La2NiIrSi6 [P4mm] by r²SCAN+rVV10 -> magnetic moment 0.00 μB per atom
PdIn [P6/mmm] by r²SCAN -> calculated density 9.04 g/cc, decomposition energy (negative if stable) 20 meV per atom, cohesive energy (E_coh) 3.80 eV per atom, electronic DOS g(E_F) 0.40 per eV per atom
Ba2ZnBi2 [Ibam] by a learned potential, quasi-harmonic to first order, on a structure that the potential relaxed and DFT didn't -> thermal expansion coefficient along the c axis at room temperature from a machine-learned potential 16.8 ×10⁻⁶ K⁻¹
LaCdTl [P-62m] by r²SCAN -> calculated E_g 0.00 eV
Na2SiN2 [Pbcn] by r²SCAN -> magnetic moment 0.00 μB per atom
Lu2S [P-3m1] by r²SCAN (remark: the magnetic order is undecided) -> largest local moment 0.09 μB, μ_0M 0.11 T, magnitude of the spin polarisation of the Fermi-level density of states 26 %, lowest energy among non-FM spin configurations, referenced to FM 2.1 meV per magnetic atom
Y2MgPd2 [P4/mbm] by r²SCAN -> magnetic moment 0.00 μB per atom
ZrTi3As2 [P4/mmm] by r²SCAN -> calculated E_g 0.00 eV
Cs2InBiH2 [Imm2], gap: own, wavelength: 589, thickness: 500 by r²SCAN with independent particles and r²SCAN's gap, at long wavelengths -> long-wavelength refractive index (IPA) 2.60, long-wavelength birefringence in the independent-particle approximation 0.637
Ta2PdS6 [C2/m] by vdW-DF3-opt2 -> E_f -0.93 eV per atom
OsBe2 [Fd-3m] by r²SCAN -> magnetic moment 0.00 μB per atom
Ge2As2Te5 [P-3m1] by r²SCAN+rVV10 with independent particles and r²SCAN+rVV10's gap, where absorption reaches 1 per μm (remark: by direct transitions alone, 0.16 eV above the indirect gap) -> optical absorption edge taken at α = 1 μm⁻¹ 0.43 eV
Lu3In3SiF22 [R-3] by HSE06 -> calculated E_g 7.60 eV
Pb2HoBiO6 [R3] by r²SCAN (remark: 4f moments left out) -> magnetic moment 0.00 μB per atom
beta-BaZn2As2 [I4/mmm] by HSE06 -> calculated smallest valence-to-conduction band separation at the same k-point 0.76 eV
elpasolite Cs2NaInF6 by r²SCAN -> magnetic moment 0.00 μB per atom